DFT results

- amorphous oxide with a metal composition of In:Ga:Zn = 1:4:1, Ga atom (bonded to 6 O; to 5 O without the defect; 3.71 Å from the defect) at an O vacancy (charge +2; the missing O was bonded to 1 In and 2 Ga; nearest metals Ga at 2.1 Å, Ga at 2.3 Å, Ga at 2.5 Å, In at 2.9 Å and Ga at 2.9 Å): HSE06 on r2SCAN geometries (remark: such values missed their lab check; a learned potential made the glass) ⁷¹Ga NMR quadrupolar coupling parameter C_Q -20.8 MHz
- oxygen vacancy near the a-ZrO2/a-SiO2 interface, 2.0 Å into the amorphous ZrO2 from interface 1, total charge +1, reaction: H in the O vacancy → the vacancy + H on a nearby anion: HSE06 + transition-state theory with a kT/h prefactor (remark: one path at one site in one model; not checked against measurements) order of magnitude, log10(k/s⁻¹), of the forward rate with zero-point vibrational energy correction at 125 °C -21.4, order of magnitude, log10(k/s⁻¹), of the forward rate with zero-point vibrational energy correction at 400 °C -7.1
- antipolar Pbca-Hf0.5Zr0.5O2 with 6.25% of the host cations replaced by cerium, epitaxially strained to the (001) plane of the polar phase at 0% biaxial strain, in its own lowest-energy orientation, single Hf15Zr15Ce2O64 SQS: r2SCAN+rVV10 effective coordination number (ECN) of Ce 6.8, average bond length of Ce 2.261 Å, effective coordination number (ECN) of Hf 6.9, average bond length of Hf 2.137 Å, effective coordination number (ECN) of Zr 6.8, average bond length of Zr 2.150 Å
- gaseous MoCpCl⁺, cation of: chloro(cyclopentadienyl)molybdenum: ωB97M-V//ωB97X-D3(BJ) ground state multiplicity M 4